formula; symmetry; system; theory; result; measured
Mo2Ir2NiSi4; #156; -; GGA-PBEsol; "ρ 9.070 g/cm³; average nearest-neighbor distance ⟨d_NN⟩ 2.389 Å; cell parameter a 3.887 Å; c 10.46 Å; average distance from the Ir site to its 8 nearest neighbors 2.485 Å"; -
Cd4Fe2Se3Te3; Pm; -; GGA-PBE; "ρ 5.384 g/cm³; average nearest-neighbor distance ⟨d_NN⟩ 2.633 Å; cell parameter a 7.643 Å; lattice constant b 4.416 Å; c 10.79 Å; ∠(a, c) of the conventional cell 90.17 °"; -
rock-salt GaAs; #225; -; GGA-PBEsol; "ρ 6.387 g/cm³; average nearest-neighbor distance ⟨d_NN⟩ 2.659 Å; cell parameter a 5.318 Å; minimum pair distance r_min around Ga sites 2.659 Å"; GaAs (zincblende, F-43m): density 5.32 g/cm³ (300 K)
cubic Ag2O; #224; -; GGA-PBE; "ρ 6.915 g/cm³; average nearest-neighbor distance ⟨d_NN⟩ 2.083 Å; cell parameter a 4.810 Å; average distance from the Ag site to its 2 nearest neighbors 2.083 Å"; density 7.14 g/cm³ (298 K), a = 4.72 Å (cuprite)
GeC7; #215; -; GGA-PBE; "ρ 4.478 g/cm³; average nearest-neighbor distance ⟨d_NN⟩ 1.658 Å; cell parameter a 3.873 Å; average distance from the C site to its 4 nearest neighbors 1.661 Å"; -
PdPt; #44; -; GGA-PBEsol; "ρ 16.99 g/cm³; average nearest-neighbor distance ⟨d_NN⟩ 2.741 Å; cell parameter a 3.889 Å; lattice constant b 3.893 Å; c 15.57 Å; average distance from the Pd site to its 12 nearest neighbors 2.751 Å"; -
Ca2TiPbO6; #38; -; r²SCAN; "ρ 5.210 g/cm³; average nearest-neighbor distance ⟨d_NN⟩ 2.004 Å; cell parameter a 7.932 Å; lattice constant b 5.743 Å; c 6.034 Å; average distance from the Ca site to its 11 nearest neighbors 2.849 Å"; -
Li2PdO2; #15; -; GGA-PBE; "ρ 4.657 g/cm³; average nearest-neighbor distance ⟨d_NN⟩ 1.980 Å; cell parameter a 5.031 Å; lattice constant b 9.172 Å; c 4.862 Å; ∠(a, c) of the conventional cell 104.5 °"; Li2PdO2 (Li2CuO2 type, Immm): density 4.85 g/cm³ (single crystal, X-ray density, single-crystal X-ray diffraction)
Y2ScAlO6; P4/mmm; -; GGA-PBEsol; "ρ 5.128 g/cm³; average nearest-neighbor distance ⟨d_NN⟩ 2.026 Å; cell parameter a 5.379 Å; c 3.869 Å; average distance from the Y site to its 12 nearest neighbors 2.706 Å"; -
VSnSe4; #156; -; PBE+D3(BJ); "ρ 5.953 g/cm³; average nearest-neighbor distance ⟨d_NN⟩ 2.610 Å; cell parameter a 3.643 Å; c 11.79 Å; average distance from the Se site to its 3 nearest neighbors 2.611 Å"; -
Zr2TiC3; #164; -; GGA-PBE; "ρ 6.080 g/cm³; average nearest-neighbor distance ⟨d_NN⟩ 2.283 Å; cell parameter a 3.255 Å; c 7.928 Å; average distance from the Zr site to its 6 nearest neighbors 2.328 Å"; -
ordered NbAs0.25P0.75; #9; Cc configuration, 38% heteroatomic pairs; GGA-PBE; "ρ 6.817 g/cm³; average nearest-neighbor distance ⟨d_NN⟩ 2.542 Å; cell parameter a 9.560 Å; lattice constant b 9.560 Å; c 6.227 Å; ∠(a, c) of the conventional cell 112.5 °"; -
fluorite-type Al2Cu; -; +3% biaxial strain parallel to (001); GGA-PBEsol; "ρ 3.995 g/cm³; average nearest-neighbor distance ⟨d_NN⟩ 2.514 Å; min. Al–1NN distance 2.514 Å; longest center-to-vertex distance in the Al coordination polyhedron 2.514 Å; lattice strain perpendicular to the (001) planes -2.076 %"; unstrained Al2Cu (θ, I4/mcm): density 4.36 g/cm³
LaRu4P12; #204; -1.5% biaxial strain parallel to (001); GGA-PBEsol; "ρ 5.969 g/cm³; average nearest-neighbor distance ⟨d_NN⟩ 2.329 Å; min. P–1NN distance 2.260 Å; longest center-to-vertex distance in the P coordination polyhedron 2.346 Å; lattice strain perpendicular to the (001) planes 1.068 %"; -
KPb2O6I; Fm-3m; -; GGA-PBE; "ρ 7.055 g/cm³; average nearest-neighbor distance ⟨d_NN⟩ 2.180 Å; cell parameter a 8.603 Å; average distance from the K site to its 6 nearest neighbors 2.403 Å"; -
SrCaHf2O6; #123; -; GGA-PBEsol; "ρ 7.103 g/cm³; average nearest-neighbor distance ⟨d_NN⟩ 2.208 Å; cell parameter a 5.769 Å; c 4.079 Å; average distance from the Hf site to its 6 nearest neighbors 2.040 Å"; -
BaSrZr2O6; P4/mmm; -; GGA-PBE; "ρ 5.644 g/cm³; average nearest-neighbor distance ⟨d_NN⟩ 2.265 Å; cell parameter a 4.200 Å; c 8.398 Å; minimum pair distance r_min around Zr sites 2.073 Å"; -
anatase TiO2; -; -; GGA-PBEsol; "ρ 3.903 g/cm³; average nearest-neighbor distance ⟨d_NN⟩ 1.929 Å; cell parameter a 3.773 Å; c 9.551 Å; average distance from the Ti site to its 6 nearest neighbors 1.947 Å"; density 3.9 g/cm³ (anatase, specific gravity), a = 3.782, c = 9.502 Å (anatase)
KScTi2O6; P4/mmm; -; r²SCAN; "ρ 4.069 g/cm³; average nearest-neighbor distance ⟨d_NN⟩ 2.057 Å; cell parameter a 3.844 Å; c 7.617 Å; average distance from the Ti site to its 6 nearest neighbors 1.929 Å"; -
TaWB4; #187; -; GGA-PBE; "ρ 11.86 g/cm³; average nearest-neighbor distance ⟨d_NN⟩ 1.950 Å; cell parameter a 3.034 Å; c 14.33 Å; average distance from the Ta site to its 10 nearest neighbors 2.412 Å"; -
Al4Cr3C6; #166; -; GGA-PBE; "ρ 4.197 g/cm³; average nearest-neighbor distance ⟨d_NN⟩ 2.009 Å; cell parameter a 3.200 Å; c 44.97 Å; average distance from the Cr site to its 6 nearest neighbors 2.160 Å"; -
NaLaHf2O6; #25; -; GGA-PBEsol; "ρ 7.563 g/cm³; average nearest-neighbor distance ⟨d_NN⟩ 2.129 Å; cell parameter a 4.043 Å; lattice constant b 8.197 Å; c 4.074 Å; average distance from the La site to its 4 nearest neighbors 2.581 Å"; -
CdCu2O3; #156; -; GGA-PBEsol; "ρ 6.333 g/cm³; average nearest-neighbor distance ⟨d_NN⟩ 1.987 Å; cell parameter a 3.269 Å; c 16.29 Å; average distance from the Cu site to its 4 nearest neighbors 1.953 Å"; -
InGaBSb3; #156; -; GGA-PBEsol; "ρ 5.805 g/cm³; average nearest-neighbor distance ⟨d_NN⟩ 2.500 Å; cell parameter a 4.186 Å; c 10.57 Å; mean distance between the Sb site and its first-shell neighbors 2.573 Å"; -